Simulation summary

- monoclinic HfO$_{2}$(010) sandwiched between TiN(001) electrodes, Hf atom (bonded to 3 O at 1.92 to 2.04 Å and 1 N at 1.95 Å; bonded to the added N; 3.0 Å into the monoclinic HfO2(010) from the electrode's outer plane) at N on O's site (2.1 Å into the monoclinic HfO2(010) from the electrode's outer plane) in a stack: LAK ΔSCF on r²SCAN geometries (remark: atoms' shifts narrowly missed their lab check; one small model of the interface; the stack has a lower, rebuilt form; includes a wider rearrangement of the stack; atoms move off their sites; a final state screened by an electron from the metal, up to 1 eV under the poorly screened one; the oxide's binding energies are probably too high) Fermi-referenced Hf 4f binding energy of the solid minus the vacuum-referenced value for HfF$_{4}$ gas -8.77 eV